First-principles data

Within GGA-PBE, bismuth nickel oxide (space group R3c, #161) (+1.6% isotropic strain within the (0001) plane) is found to have a volume per atom of 11.9 Å³/atom.